Li2BaGeS3Se (Cm); GGA-PBEsol; atomic volume: 23 Å^3/atom
KCu2PSe4 (I222); rSCAN; electron effective mass m*: 0.66 mₑ
Ti5Nb4Ir (P4/mmm), lattice parameters set to Ti5Mo4Ir values; HSE; bulk modulus B: 211 GPa
ZrAgGe (I4/mmm); OFR2; density of states within about 0.2 eV of the Fermi energy: 0.273 states/eV per atom